With ωB97M-V//ωB97X-D3(BJ), we obtain for gas-phase cleavage of Ir(OH)3⁺ into Ir(OH)2 and OH with charge retention on OH (remark: not checked against measurements; a ground state's spin is unsure; spin-contaminated) a 0 K dissociation energy of 7.42 eV.

With ωB97M-V//ωB97X-D3(BJ), we obtain for the gas-phase dissociation Rh(allyl)(CO)3⁻ (rearranged) → Rh(CO)3⁻ + allyl (remark: not checked against measurements) a 0 K dissociation energy of 0.69 eV.

Calculations on the gas-phase dissociation Ta(NEt)Cl3⁺ → TaCl3 + NEt⁺ (rearranged) with ωB97M-V//ωB97X-D3(BJ) (remark: not checked against measurements; a ground state's spin is unsure; spin-contaminated) yield a 0 K dissociation energy of 3.62 eV.

Calculations on the gas-phase dissociation MoPhCl5⁺ (rearranged) → MoCl5 + Ph⁺ with ωB97M-V//ωB97X-D3(BJ) (remark: not checked against measurements) yield a 0 K dissociation energy of 2.46 eV.

With ωB97M-V//ωB97X-D3(BJ), we obtain for the gas-phase dissociation SnMe(OMe)3⁻ → Sn(OMe)3 + CH3⁻ (remark: not checked against measurements) a 0 K dissociation energy of 3.43 eV.

With ωB97M-V//ωB97X-D3(BJ), we obtain for the gas-phase dissociation GeHMeCl2⁺ → GeMeCl2 + H⁺ (remark: not checked against measurements) a 0 K dissociation energy of 6.28 eV.

Calculations on loss of Cl⁺ from gas-phase SiCl3(NH3)⁺ leaving neutral SiCl2(NH3) with ωB97M-V//ωB97X-D3(BJ) (remark: not checked against measurements) yield a 0 K dissociation energy of 9.95 eV.

Calculations on the gas-phase dissociation PH(tBu)⁺ (rearranged) → P(tBu) + H⁺ with ωB97M-V//ωB97X-D3(BJ) (remark: not checked against measurements) yield a 0 K dissociation energy of 10.05 eV.

With ωB97M-V//ωB97X-D3(BJ), we obtain for loss of Cl⁺ from gas-phase BCl(AsH3)⁺ leaving neutral B(AsH3) (remark: not checked against measurements) a 0 K dissociation energy of 10.77 eV.

With ωB97M-V//ωB97X-D3(BJ), we obtain for the gas-phase dissociation SiH3(NSi2H6)⁻ → SiH3⁻ + NSi2H6 (remark: not checked against measurements; the ion is at best metastable) a 0 K dissociation energy of 2.50 eV.

Calculations on the gas-phase dissociation In(CH2tBu)Cl2⁻ → InCl2⁻ + CH2tBu with ωB97M-V//ωB97X-D3(BJ) (remark: not checked against measurements) yield a 0 K dissociation energy of 0.97 eV.

With ωB97M-V//ωB97X-D3(BJ), we obtain for the gas-phase dissociation AlCl(NEtMe)⁺ (rearranged) → Al(NEtMe) + Cl⁺ (remark: not checked against measurements) a 0 K dissociation energy of 9.72 eV.

With ωB97M-V//ωB97X-D3(BJ), we obtain for the gas-phase dissociation TiCl2(OtBu)⁻ → TiCl2 + OtBu⁻ (remark: not checked against measurements) a 0 K dissociation energy of 4.18 eV.

Calculations on the gas-phase dissociation GaCl3(PH3)⁺ (in loosely held pieces) → GaCl2(PH3) + Cl⁺ with ωB97M-V//ωB97X-D3(BJ) (remark: not checked against measurements; DFT may falsely share the charge between the ion's pieces) yield a 0 K dissociation energy of 7.54 eV.

With ωB97M-V//ωB97X-D3(BJ), we obtain for the gas-phase dissociation TaCl3(NEtMe)⁻ → TaCl2(NEtMe)⁻ + Cl (remark: not checked against measurements; a ground state's spin is unsure; spin-contaminated) a 0 K dissociation energy of 4.92 eV.

Calculations on the gas-phase reaction ZrCl2Br2⁻ → ZrClBr2 + Cl⁻ with ωB97M-V//ωB97X-D3(BJ) (remark: not checked against measurements) yield a 0 K dissociation energy of 3.07 eV.

With ωB97M-V//ωB97X-D3(BJ), we obtain for Zn(NiPr2)⁻(g) → Zn(g) + NiPr2⁻(g) (remark: not checked against measurements) a 0 K dissociation energy of 1.03 eV.

Calculations on the gas-phase dissociation InMe3(PMe3)⁻ (in loosely held pieces) → InMe2(PMe3) + CH3⁻ with ωB97M-V//ωB97X-D3(BJ) (remark: not checked against measurements; the ion is at best metastable; a dipole-bound anion wouldn't show in this basis) yield a 0 K dissociation energy of 2.53 eV.

Calculations on the removal of one neutral hydrogen atom from a free, rearranged SbH2Br⁺ ion to leave SbHBr⁺ with ωB97M-V//ωB97X-D3(BJ) (remark: not checked against measurements) yield a 0 K dissociation energy of 1.92 eV.

With ωB97M-V//ωB97X-D3(BJ), we obtain for the gas-phase dissociation Bi(OH)3⁺ → Bi(OH)2⁺ + OH (remark: not checked against measurements) a 0 K dissociation energy of 0.92 eV.

Calculations on the gas-phase dissociation SnH(NMe2)2⁻ → SnH(NMe2)⁻ + NMe2 with ωB97M-V//ωB97X-D3(BJ) (remark: not checked against measurements) yield a 0 K dissociation energy of 2.43 eV.

Calculations on the gas-phase reaction CF3COOH⁻ → CF3CO2 + H⁻ (parent molecule: trifluoroacetic acid) with ωB97M-V//ωB97X-D3(BJ) (remark: not checked against measurements; the ion is at best metastable) yield a 0 K dissociation energy of 4.05 eV.

With ωB97M-V//ωB97X-D3(BJ), we obtain for the fragmentation of gaseous GeF3I⁺ to GeF3⁺ and a neutral I atom (remark: not checked against measurements) a 0 K dissociation energy of 2.16 eV.

With ωB97M-V//ωB97X-D3(BJ), we obtain for the gas-phase dissociation Ni(OMe)⁺ → Ni⁺ + OCH3 (remark: not checked against measurements; the double hybrid and the other functionals disagree) a 0 K dissociation energy of 2.42 eV.

With ωB97M-V//ωB97X-D3(BJ), we obtain for gas-phase cleavage of Co(SiH3)(CO)3⁺ into Co(SiH3)(CO)2 and CO with charge retention on CO (remark: not checked against measurements; the double hybrid and the other functionals disagree; a ground state's spin is unsure) a 0 K dissociation energy of 8.23 eV.

With ωB97M-V//ωB97X-D3(BJ), we obtain for the gas-phase dissociation CH2SiMe3⁺ (rearranged) → CH3Si(CH)(CH3)2⁺ (rearranged) + H (parent molecule: trimethylsilylmethyl radical) (remark: not checked against measurements) a 0 K dissociation energy of 3.72 eV.

Calculations on the gas-phase dissociation Mo(NtBu)Br2⁺ → Mo(NtBu)Br⁺ + Br with ωB97M-V//ωB97X-D3(BJ) (remark: not checked against measurements) yield a 0 K dissociation energy of 2.93 eV.

With ωB97M-V//ωB97X-D3(BJ), we obtain for the gas-phase dissociation AuMe(N2)⁻ → Au(N2) + CH3⁻ (remark: not checked against measurements; a ligand is only loosely held, with no true bond) a 0 K dissociation energy of 3.05 eV.

Calculations on the gas-phase reaction GeCl(OH)⁻ → Ge(OH)⁻ + Cl with ωB97M-V//ωB97X-D3(BJ) (remark: not checked against measurements) yield a 0 K dissociation energy of 4.51 eV.

With ωB97M-V//ωB97X-D3(BJ), we obtain for the gas-phase dissociation cyclohexanone⁺ → C6H9O (SMILES O=C1[CH]CCCC1) + H⁺ (remark: not checked against measurements) a 0 K dissociation energy of 8.26 eV.

With ωB97M-V//ωB97X-D3(BJ), we obtain for the gas-phase dissociation TeEtF⁻ → TeEt + F⁻ (remark: not checked against measurements) a 0 K dissociation energy of 1.19 eV.

Calculations on loss of F⁺ from gas-phase GaFBr⁺ leaving neutral GaBr with ωB97M-V//ωB97X-D3(BJ) (remark: not checked against measurements) yield a 0 K dissociation energy of 12.09 eV.